Simulation summary

| Crystal | Symmetry | Theory | Result |
|---|---|---|---|
| Ta2Co3Rh3 | Pmmm | r2SCAN | average net Bader charge per Ta atom 1.43 e; average net Bader charge per Co atom -0.14 e; average net Bader charge per Rh atom -0.81 e |
| rhombohedral CsRbGa2Cl8 | R-3, #148 | r2SCAN+rVV10 | electron effective mass m* 0.61 m_0 |